Calculated properties

compound & symmetry & theory & wire-grid extinction ratio at 193 nm [dB] & wire-grid transmittance at 193 nm [%] \\
\hline
V$_2$NiO$_6$ & C2/m & Meep, on r2SCAN with the gap of HSE06 & 35.3 & 26 \\